PtS₂Cl₆ [No. 2], at 4 GPa / r²SCAN+D3(BJ) (remark: without LO-TO splitting) / highest optical phonon frequency at Γ: 498 cm-1